DFT results

When trigonal SrMg₂Sb₂(101̄1)/trigonal BaMg₂Sb₂(101̄1) is calculated with r2SCAN+rVV10, the work of separation is 1.04 J/m², the shortest distance across is 2.86 Å and the interface dipole is 0.234 eV.
We ran r2SCAN+rVV10 on cubic BaZrO₃(110)/orthorhombic BaCeO₃(001) and found that its work of separation is 2.64 J/m², its shortest distance across is 2.09 Å and its interface dipole is 0.355 eV.
We ran r2SCAN+rVV10 on bcc Ta(110)/tetragonal WSi₂(001), lattice match 2 and found that its work of separation is 4.69 J/m², its shortest distance across is 2.40 Å and its contact potential is 0.348 eV.
We ran r2SCAN+rVV10 on hexagonal Pd₂Si(0001)/hexagonal ZnO(0001)B, lattice match 2 (remark: this method failed a lab check: work of separation) and found that its work of separation is 2.18 J/m².
We ran r2SCAN+rVV10 on hexagonal WC(101̄0)/rhombohedral CuAlO₂(011̄2) (remark: this method failed a lab check: work of separation) and found that its work of separation is 1.86 J/m².
We ran r2SCAN+rVV10 on trigonal MgCl₂(0001)/rhombohedral Sb₂Te₂Se(0001) and found that its work of separation is 0.179 J/m², its shortest distance across is 3.69 Å and its interface dipole is -0.0386 eV.
When fcc Pt(100)/rock-salt LiI(100) is calculated with r2SCAN+rVV10 (remark: this method failed a lab check: work of separation), the work of separation is 1.12 J/m².
We ran r2SCAN+rVV10 on cubic SrTiO₃(110)/tetragonal CuAlS₂(101) and found that its work of separation is 1.39 J/m², its shortest distance across is 1.77 Å and its interface dipole is -1.56 eV.